## WCl<sub>5</sub> adsorption complex on OH-covered amorphous Al<sub>2</sub>O<sub>3</sub>, with 7.2 OH groups/nm², intact molecule, surface coverage 0.90 nm^-2
RPBE-D3//r2SCAN+rVV10 results
remark: not checked against measurements; one small patch, and a learned potential made the glass; the surface is metastable, as it has a lower form
adsorption energy (negative if bound): -1.96 eV

## amorphous AlOF, top Al atom (originally bonded to 4 F and 2 O) carrying 2 NH3, in a rebuilt form of the surface, 1.39 nm² cell
r2SCAN+rVV10 results
remark: a state may be metastable; one site of one small amorphous model
Bader charge of the Al atom: 2.60 e
total Bader charge of the ligands: 0.04 e
outward displacement of the Al atom: 0.15 Å
length of the Al atom's shortest bond to the surface: 1.83 Å
number of the Al atom's remaining bonds to the surface: 4

## rutile TiO<sub>2</sub> supercell (16 formula units) containing 1 oxygen vacancy and 2 Al substituting for Ti, lowest arrangement found, (101) film strained 50% of the way to the lattice of RuO2, space group P1
HSE06 on r2SCAN+rVV10 geometries results
remark: not checked against measurements; the rutile cell can't hold a distortion that may lower it; for one orientation of the dopants
calculated band gap: 3.5 eV

## bare Ru(0001), dicarbonyl(cyclopentadienyl)(ethyl)ruthenium adsorbed on a full inhibitor layer of aniline (bound by aniline → C6H6N* + ½ H2; 1.9 per nm²), 1.57 nm² cell
rev-vdW-DF2//r2SCAN+rVV10 results
remark: not checked against measurements
molecular adsorption energy (negative if bound): -1.49 eV